Calculated properties

Calculations on a two-dimensional (2D) nanosheet of α-ZrI<sub>2</sub> (4-layer stack) with rVV10 yield a cleavage energy of 0.3 J/m2. Calculations on tetragonal Ta<sub>3</sub>Se<sub>12</sub>I (P4/mnc, No. 128) with PBEsol yield a shear modulus (Hill average) of 8.13 GPa, a Young's modulus (Hill average) of 21.82 GPa, an elastic constant C11 of 32.55 GPa, an elastic constant C12 of 11.92 GPa, an elastic constant C13 of 7.57 GPa and an elastic constant C33 of 112.6 GPa.